Computed values

- ScTiCN (space group P4/mmm): r2SCAN formation energy -1.48 eV per atom
- NiFeHfO<sub>5</sub> (space group Pbam): r2SCAN+U formation energy -2.18 eV per atom
- CoSc<sub>2</sub>ZrO<sub>6</sub> (space group P-1): r2SCAN+U formation energy -3.34 eV per atom
- Hf<sub>4</sub>PtSi<sub>5</sub> (space group P2<sub>1</sub>/m): r2SCAN formation energy -0.80 eV per atom
- Cs<sub>9</sub>MgI<sub>11</sub> (space group P6<sub>3</sub>): r2SCAN formation energy -1.65 eV per atom
- Mo3O5 (space group Pnma), no spin: r2SCAN formation energy -1.87 eV per atom
- K<sub>3</sub>FeO<sub>2</sub> (space group P4<sub>1</sub>2<sub>1</sub>2): r2SCAN formation energy -1.24 eV per atom
- CuAlO(AsO4) (space group Pnma): r2SCAN+U formation energy -1.88 eV per atom
- B<sub>2</sub>O<sub>2</sub>S (space group R32): r2SCAN+rVV10 formation energy -1.79 eV per atom
- CaCuSF (space group P4/nmm): r2SCAN formation energy -2.29 eV per atom
- Ga2GeTe3 (space group R3m): optB86b-vdW formation energy -0.21 eV per atom
- InAl<sub>2</sub>TiO<sub>6</sub> (space group R-3): r2SCAN+U formation energy -2.96 eV per atom
- silver metasilicate (space group Cmc2<sub>1</sub>): r2SCAN formation energy -1.55 eV per atom
- Mn<sub>2</sub>Nb<sub>9</sub>S<sub>6</sub> (space group P-62m): r2SCAN+rVV10 formation energy -0.81 eV per atom
- Ba<sub>3</sub>O<sub>2</sub>(O<sub>2</sub>) (space group I4/mmm): r2SCAN formation energy -2.44 eV per atom
- NiMnF<sub>4</sub> (space group I4<sub>1</sub>md): r2SCAN+U formation energy -2.62 eV per atom